DFT results

## Ba₂MgRuO₆ [Fm3̄m, No. 225], Mn_Ru, substitution level 1/4
DFT (PBEsol) results
remark: not the ground state
electronic density of states near the Fermi level (within about 0.4 eV): 0.446 states/eV per atom
spin polarization near the Fermi level: 50.53 %
net spin magnetization integrated over the cell: 6.669 Bohr magnetons
maximum atom-resolved spin moment: 1.850 Bohr magnetons

## CoPt₆Sn [P4/mmm, No. 123]
DFT (r2SCAN) results
electronic density of states near the Fermi level (within about 0.4 eV): 0.674 states/eV per atom
maximum atom-resolved spin moment: 2.422 Bohr magnetons